DFT results

a-InGaZnO4 obtained at a quenching rate of 3 K ps⁻¹, O atom (bonded to 1 In, 1 Ga and 2 Zn; 3.17 Å from the defect) at interstitial H (charge -1; as a hydroxyl; nearest metals Ga at 2.4 Å, Zn at 2.5 Å, Zn at 2.9 Å, Zn at 2.9 Å and Ga at 3.1 Å)
functional: HSE06 on r2SCAN geometries
remark: such values missed their lab check; a learned potential made the glass; metals trap two of the electrons, and in HSE06 such forms are almost never as stable as charge +1
¹⁷O NMR quadrupolar coupling parameter C_Q: -3.35 MHz